| formula | space group | case | functional | remark | conduction band minimum below the vacuum level [eV] | observed |
|---|---|---|---|---|---|---|
| HfSiO4 (010) surface | Cmmm | thickness t = 6.5 Å | HSE06@PBE | - | 4.5 | - |
| rutile MgF2 (100) surface | - | thickness t = 4.7 Å | HSE06@PBE | - | 2.7 | - |
| Sb3GaSe4Te2 | Cm | two-dimensional crystal, 2 monolayers | r2SCAN+D4 | doubtful | 4.3 | - |
| HfNI | R-3m | sheet, 2 layers | HSE03 | - | 3.8 | - |
| MgZn3O4 | R-3m | (11-20) surface, 7.6 Å film | r²SCAN | - | 4.4 | - |
| Cs2S3 (100) surface | Cmc21 | thickness t = 15.7 Å | vdW-DF-C09 | - | 2.4 | - |
| Sb2Se2Te | - | sheet | PBE0@PBE | - | 4.3 | - |
| MgGeAs2 (110) surface | I-42d | thickness t = 10.6 Å | PBE+D3 | - | 4.3 | - |
| LiAuI4 | P21/c | two-dimensional crystal, thickness 1 layer | HSE06@PBE | - | 5.1 | - |
| Sn8TeS3Se4 | - | two-dimensional crystal | LDA | - | 3.7 | - |
| In5GaTe5Se | - | two-dimensional crystal | AM05 | doubtful | 4.1 | - |
| tetragonal AgInS2 (110) surface | - | thickness t = 4.1 Å | PBEsol | - | 4.1 | - |
| HfSiC2 | P3m1 | (11-20) surface, 6.7 Å film | PW91 | - | 2.6 | - |
| 3R-MoS2 | R3m | sheet, 1 layer | HSE06 | doubtful: the step to a band edge, which was taken from another method's bands, may not hold here | 3.9 | MoS2 (P63/mmc): electron affinity 4 eV |
| Ge2N2O | Cmc21 | (010) surface, 8.8 Å film | HSE06@PBE | - | 4.6 | - |
| Sn2PtS3Se3 | - | two-dimensional crystal | PBEsol | doubtful | 4.7 | - |
| hexagonal Gd2O3 | P-3m1 | (0001) surface, 11.7 Å film | PBEsol | - | 2.9 | Gd2O3 (Ia-3): electron affinity 2.5 eV |
| Ga2AlAsSb2 (11-20) surface | P3m1 | thickness t = 4.2 Å | PBEsol | - | 3.8 | - |
| PbGeO4 | - | (010) surface slab, ~10 Å slab cut parallel to the {110} planes of the tetragonal parent structure | PBE | - | 7.0 | - |
| ordered In0.5Ga0.5Sb (11-20) surface | P3m1 | thickness t = 9.1 Å | r²SCAN | - | 3.8 | - |
| ordered In0.75Ga0.25Se | Pm | two-dimensional crystal, thickness 1 layer | optB88-vdW | doubtful | 4.7 | - |
| OsSe2 | - | (001) surface slab, film thickness ~9 Å | optB88-vdW | - | 4.7 | - |
| cubic RbBH4 (001) surface | F-43m | thickness t = 7.0 Å | PBE+D3 | - | 1.0 | - |
| 3R-MoSSe | R3m | sheet, 2 layers | PBE+D3(BJ) | doubtful | 4.9 | - |